Calculated properties

Compound, Space group, Case, Functional, Remark, Result
Ba2AuN(11-20) slab, No. 166, t_film = 6.0 Å, HSE06 hybrid DFT, -, CBM depth below vacuum 2.20 eV
ordered Ga0.8Al0.2As, No. 8, "neutral arsenic vacancy defect (Vac_{As}) (site 3 of 5), 30-atom supercell, referenced to the pure elements", PET-MAD-S 1.6 (machine-learned potential), -, energy of formation 3.64 eV
Cr4Al5, No. 139, -, r2SCAN meta-GGA, doubtful, bulk modulus 78 GPa
Nb2Co2In(100) slab, No. 127, t_film = 10.5 Å, vdW-DF, -, density of states within about 0.2 eV of the Fermi energy 0.924 states/eV per atom
Cu2ZnSnS4, I-4, "Ti substituting for Sn, 1 in 5", HSE06 hybrid DFT, -, calculated largest energy gap near the Fermi level 1.759 eV; calculated HOMO-LUMO energy gap ΔEHL 1.759 eV
Ru6CoCuAl8, No. 123, "neutral ruthenium vacancy defect (Vac_{Ru}) (site 4 of 4), 32-atom supercell, referenced to the pure elements", r2SCAN meta-GGA, -, energy of formation 1.29 eV
YNi6Ge6, P6/mmm, -, PET-OMat-S (machine-learned potential), -, bulk modulus 130 GPa
Pt7Ag6(10-11) slab, No. 166, t_film = 4.5 Å, HSE06 hybrid DFT, -, work function Φ 4.76 eV